DFT results

According to r2SCAN+rVV10, bismuth rhodium telluride (BiRh3Te2) (Cmcm, No. 63) has a bulk modulus of 139 GPa.

According to r2SCAN+U, nickel manganese fluoride (NiMnF4) (P21/c, No. 14) has a volumetric mass density of 4.75 g cm⁻³ and an energy relative to competing phases of 21 meV atom⁻¹.

According to r²SCAN, hafnium sulfide (HfS2) (P-3m1, No. 164) has a shear modulus G of 20 GPa and an E of 49 GPa.

According to r2SCAN+U, iron molybdenum oxide (Fe2Mo3O12) (R-3c, No. 167) (element: Li) has a theoretical specific capacity for lithium insertion of 45 mAh/g.

At the a search for surface states (r2SCAN+rVV10) level, cadmium beryllium telluride (Cd2BeTe3) (Cmc21, No. 36) (face: (1 0 0)) shows a computed surface band gap of 1.94 eV.

At the HSE level, beryllium tungsten nitride (Be3WN4) (I-42m, No. 121) shows a computed E_g (direct) of 4.59 eV, a volumetric mass density of 6.26 g cm⁻³ and an energy relative to competing phases of 63 meV atom⁻¹.

According to GGA-PBEsol, hafnium germanide (HfGe2) (P6222, No. 180) has a shear modulus G of 93 GPa and an E of 226 GPa.

At the r2SCAN+rVV10 level, Bi4Sn2AlTi9Cs (P-6m2, No. 187) shows a bulk modulus of 39 GPa.